Computed values

crystal & symmetry & system & functional & result \\
\hline
Ti3Pt4 & I4/mmm & -1.6% uniaxial strain along [100] & PET-MAD-S 1.6 (machine-learned potential) & lowest optical phonon at the zone centre (negative if imaginary) 57.31 cm⁻¹ \\
Rh2PtNiAl4 & R-3m & - & MACE-MPA-0 (machine-learned potential) & lowest optical phonon at the zone centre (negative if imaginary) 87.67 cm⁻¹ \\
BeHgZn2S4 & R3m & +1.5% uniaxial strain along [1-100], other dimensions held & r2SCAN & lowest optical phonon at the zone centre (negative if imaginary) 29.09 cm⁻¹; mean electronic relative permittivity 6.000; long-wavelength refractive index (mean over directions) 2.450 \\
ordered Sn$_{0.0625}$Ge$_{0.75}$Si$_{0.1875}$ & P3m1 & - & GFN1-xTB (tight binding) & lowest optical phonon at the zone centre (negative if imaginary) 24.73 cm⁻¹ \\